DFT results

Crystal	Space group	System	Method	Result
AlCo3Lu2	No. 166	-	G0W0@r²SCAN	excited-electron lifetime at 2 eV from one-shot GW 4.1 fs; inelastic mean free path (IMFP) of 2 eV electrons from G₀W₀ 1.1 nm; inelastic mean free path (IMFP) of 5 eV electrons from G₀W₀ 0.67 nm; quasihole lifetime at 2 eV from one-shot GW 4.4 fs; inelastic scattering length of holes at 2 eV in the G0W0 approximation 0.7 nm
Pt2NiTa	No. 139	-	G0W0@r²SCAN	excited-electron lifetime at 2 eV from one-shot GW 8.2 fs; inelastic mean free path (IMFP) of 2 eV electrons from G₀W₀ 2.5 nm; inelastic mean free path (IMFP) of 5 eV electrons from G₀W₀ 1.5 nm; quasihole lifetime at 2 eV from one-shot GW 3.6 fs; inelastic scattering length of holes at 2 eV in the G0W0 approximation 1.2 nm
Ba2Na3Si2	No. 65	-	G0W0@r²SCAN	excited-electron lifetime at 2 eV from one-shot GW 3.6 fs; inelastic mean free path (IMFP) of 2 eV electrons from G₀W₀ 1.3 nm; inelastic mean free path (IMFP) of 5 eV electrons from G₀W₀ 0.4 nm; quasihole lifetime at 2 eV from one-shot GW 3.0 fs; inelastic scattering length of holes at 2 eV in the G0W0 approximation 1.0 nm
Pd8Te	I4/mmm	-	G0W0@r²SCAN	excited-electron lifetime at 2 eV from one-shot GW 6.7 fs; inelastic mean free path (IMFP) of 2 eV electrons from G₀W₀ 4.9 nm; inelastic mean free path (IMFP) of 5 eV electrons from G₀W₀ 1.6 nm; quasihole lifetime at 2 eV from one-shot GW 2.0 fs; inelastic scattering length of holes at 2 eV in the G0W0 approximation 0.4 nm
Hf3LiN4	No. 139	-	G0W0@r²SCAN	excited-electron lifetime at 2 eV from one-shot GW 6.8 fs; inelastic mean free path (IMFP) of 2 eV electrons from G₀W₀ 5.8 nm; inelastic mean free path (IMFP) of 5 eV electrons from G₀W₀ 1.17 nm; quasihole lifetime at 2 eV from one-shot GW 31.2 fs; inelastic scattering length of holes at 2 eV in the G0W0 approximation 9.5 nm
InSnTe2	R-3m	-	G0W0@r²SCAN	excited-electron lifetime at 2 eV from one-shot GW 12.9 fs; inelastic mean free path (IMFP) of 2 eV electrons from G₀W₀ 12.8 nm; inelastic mean free path (IMFP) of 5 eV electrons from G₀W₀ 2.3 nm; quasihole lifetime at 2 eV from one-shot GW 8.2 fs; inelastic scattering length of holes at 2 eV in the G0W0 approximation 6.0 nm
Ta3HfC4	No. 221	-	G0W0@r²SCAN	excited-electron lifetime at 2 eV from one-shot GW 10.2 fs; inelastic mean free path (IMFP) of 2 eV electrons from G₀W₀ 7.6 nm; inelastic mean free path (IMFP) of 5 eV electrons from G₀W₀ 1.4 nm; quasihole lifetime at 2 eV from one-shot GW 14.7 fs; inelastic scattering length of holes at 2 eV in the G0W0 approximation 10.6 nm
MoTi3C4	No. 166	-	G0W0@r²SCAN	excited-electron lifetime at 2 eV from one-shot GW 8.3 fs; inelastic mean free path (IMFP) of 2 eV electrons from G₀W₀ 2.2 nm; inelastic mean free path (IMFP) of 5 eV electrons from G₀W₀ 1.6 nm; quasihole lifetime at 2 eV from one-shot GW 14.4 fs; inelastic scattering length of holes at 2 eV in the G0W0 approximation 7.5 nm
AlPd4	No. 87	-	G0W0@r²SCAN	excited-electron lifetime at 2 eV from one-shot GW 8.2 fs; inelastic mean free path (IMFP) of 2 eV electrons from G₀W₀ 9.6 nm; inelastic mean free path (IMFP) of 5 eV electrons from G₀W₀ 2.2 nm; quasihole lifetime at 2 eV from one-shot GW 2.7 fs; inelastic scattering length of holes at 2 eV in the G0W0 approximation 0.6 nm
Hf2B3	Cmcm	-	G0W0@r²SCAN	excited-electron lifetime at 2 eV from one-shot GW 14.5 fs; inelastic mean free path (IMFP) of 2 eV electrons from G₀W₀ 10.0 nm; inelastic mean free path (IMFP) of 5 eV electrons from G₀W₀ 2.2 nm; quasihole lifetime at 2 eV from one-shot GW 8.9 fs; inelastic scattering length of holes at 2 eV in the G0W0 approximation 3.0 nm
Al2NiLu	No. 63	-	G0W0@r²SCAN	excited-electron lifetime at 2 eV from one-shot GW 8.6 fs; inelastic mean free path (IMFP) of 2 eV electrons from G₀W₀ 3.18 nm; inelastic mean free path (IMFP) of 5 eV electrons from G₀W₀ 0.9 nm; quasihole lifetime at 2 eV from one-shot GW 7.8 fs; inelastic scattering length of holes at 2 eV in the G0W0 approximation 1.0 nm
H-phase AlTi2N	-	-	G0W0@r²SCAN	excited-electron lifetime at 2 eV from one-shot GW 5.3 fs; inelastic mean free path (IMFP) of 2 eV electrons from G₀W₀ 1.41 nm; inelastic mean free path (IMFP) of 5 eV electrons from G₀W₀ 0.5 nm; quasihole lifetime at 2 eV from one-shot GW 5.3 fs; inelastic scattering length of holes at 2 eV in the G0W0 approximation 1.8 nm
NiAs-type AlP	P63/mmc	-	G0W0@r²SCAN	excited-electron lifetime at 2 eV from one-shot GW 13.7 fs; inelastic mean free path (IMFP) of 2 eV electrons from G₀W₀ 11.2 nm; inelastic mean free path (IMFP) of 5 eV electrons from G₀W₀ 4.1 nm; quasihole lifetime at 2 eV from one-shot GW 6.4 fs; inelastic scattering length of holes at 2 eV in the G0W0 approximation 5.9 nm
Au4LiNa2	No. 166	start: r²SCAN	G0W0@r²SCAN	excited-electron lifetime at 2 eV from one-shot GW 6.6 fs; inelastic mean free path (IMFP) of 2 eV electrons from G₀W₀ 6.2 nm; quasihole lifetime at 2 eV from one-shot GW 12.8 fs; inelastic scattering length of holes at 2 eV in the G0W0 approximation 4.8 nm; inelastic mean free path (IMFP) of 5 eV electrons from G₀W₀ 1.6 nm
Ti3Ge	No. 194	start: r²SCAN	G0W0@r²SCAN	excited-electron lifetime at 2 eV from one-shot GW 3.4 fs; inelastic mean free path (IMFP) of 2 eV electrons from G₀W₀ 0.8 nm; quasihole lifetime at 2 eV from one-shot GW 3.2 fs; inelastic scattering length of holes at 2 eV in the G0W0 approximation 0.8 nm; inelastic mean free path (IMFP) of 5 eV electrons from G₀W₀ 0.3 nm
IrMoHf2	No. 225	-	G0W0@r²SCAN	excited-electron lifetime at 2 eV from one-shot GW 11.1 fs; inelastic mean free path (IMFP) of 2 eV electrons from G₀W₀ 5.1 nm; inelastic mean free path (IMFP) of 5 eV electrons from G₀W₀ 1.4 nm; quasihole lifetime at 2 eV from one-shot GW 4.0 fs; inelastic scattering length of holes at 2 eV in the G0W0 approximation 1.8 nm